First-principles data

[DFT (r2SCAN)] RbLiF2 (space group C2/c): K/μ = 2.19, longitudinal wave speed cL = 4.05 km s⁻¹, transverse speed of sound = 2.16 km s⁻¹, average sound velocity = 2.41 km s⁻¹, Debye temperature = 287 K, minimum phonon thermal conductivity = 0.75 W/(m·K)
[DFT (r2SCAN)] orthorhombic C₄H₅NO₃ (space group No. 19): bandgap (r2SCAN, SOC not included) = 4.62 eV
[DFT (r2SCAN)] rhombohedral Y₈CN₃S₄ (space group No. 166): average Bader volume of Y = 14.2 Å³, average Bader volume of C = 20.0 Å³, average Bader volume of N = 17.6 Å³, average Bader volume of S = 25.4 Å³
[DFT (r2SCAN)] monoclinic Ag₃HfBr₂F₆ (space group No. 12): local magnetic moment on Br = 0.12 Bohr magnetons
[DFT (r2SCAN)] tetragonal Mg₃Ag₁₂Ga (space group No. 123): N(EF) = 0.27 per eV per atom
[r²SCAN+rVV10] La4BiTe2Se (space group P2/m): plasma frequency = 3.14 eV, vF,rms = 4.95 ×10⁵ m/s, resistivity–mean free path product (ρλ) = 26.0 ×10⁻¹⁶ Ω m², ωp,min = 2.80 eV, maximum plasma energy ħω_p = 3.36 eV, product of bulk resistivity and mean free path (ρ0λ) along the optimal axis = 22.9 ×10⁻¹⁶ Ω m²
[DFT (r2SCAN)] Ca3Tl5 (space group Cmcm): bulk modulus K = 37 GPa
[DFT (r2SCAN)] monoclinic UO₂(IO₃)₂ (space group No. 14): hole mass along the b-axis = 4.3 m_e, m* of holes at 7° from the c-axis = 6.2 m_e, valence-band hole effective mass at an angle of 7° to the reciprocal axis a* = 12 m_e